Task: estimate the PBEsol result for Hg4SiGe3Te4 in P3m1, trigonal (-1.5% (0001) biaxial strain).
Answer: lowest optical phonon at the zone centre (negative if imaginary) 44.10 cm⁻¹

Task: estimate the PBEsol result for La2Cr2O3Se2 in I4/mmm, tetragonal (same cell size and shape as La2Cr2O3S2).
Answer: lowest optical phonon at the zone centre (negative if imaginary) -181.8 cm⁻¹